Task: estimate the r²SCAN-L result for Va_O× (site 3 of 4) in monoclinic MgNiP₂O₇ (C2) (33 atoms per supercell).
Answer: net spin magnetic moment per cell 6 μB and maximum atom-resolved spin moment 1.695 μB

Q: What does r²SCAN give for Va_Si× (site 2 of 7) in trigonal Sn₄Ge₅Si₇ (P3m1) (48 atoms per supercell) (remark: doubtful: the moment doesn't fit the electron count, so bands are partly filled on this k-mesh)?
A: The net spin magnetic moment per cell is 0.667 μB and the maximum atom-resolved spin moment is 0.123 μB.

Task: estimate the PBEsol+SOC result for Va_Be× in tetragonal Sr₃BeN₂O (P4/mmm) (28 atoms per supercell) (remark: doubtful: the moment doesn't fit the electron count, so bands are partly filled on this k-mesh).
Answer: net spin magnetic moment per cell 1.556 μB, maximum atom-resolved spin moment 0.457 μB and largest orbital moment magnitude on any atom 0.002 μB

Q: What does BEEF-vdW give for a neutral Ir-on-Al antisite in LiNbIrAl (F-43m) (32-atom cell) (remark: doubtful: the moment doesn't fit the electron count, so bands are partly filled on this k-mesh)?
A: The net spin magnetic moment per cell is 2.881 μB and the maximum atom-resolved spin moment is 0.957 μB.

Q: What does PBEsol give for Va_Cd× (site 1 of 3) in trigonal MgCd₃Hg₂Te₆ (P3m1) (36 atoms per supercell) (remark: doubtful)?
A: The net spin magnetic moment per cell is 0.389 μB and the maximum atom-resolved spin moment is 0.055 μB.

Q: What does LDA give for Y_Sb× in monoclinic YPb₂SbO₆ (C2/m) (40 atoms per supercell) (remark: doubtful: the moment doesn't fit the electron count, so bands are partly filled on this k-mesh)?
A: The net spin magnetic moment per cell is 1.51 μB and the maximum atom-resolved spin moment is 0.183 μB.

Q: What does r²SCAN give for Ta_Os in double perovskite Ca₂FeOsO₆ (P2₁/c) (sublattice concentration 1/4) (remark: doubtful)?
A: The net spin magnetic moment per cell is 11 μB and the maximum atom-resolved spin moment is 4.025 μB.

Q: What does r²SCAN give for As_Ge (site 1 of 3) in hexagonal SiGe (P-6m2) (sublattice concentration 1/24) (remark: doubtful: the moment doesn't fit the electron count, so bands are partly filled on this k-mesh)?
A: The net spin magnetic moment per cell is 0.561 μB and the maximum atom-resolved spin moment is 0.022 μB.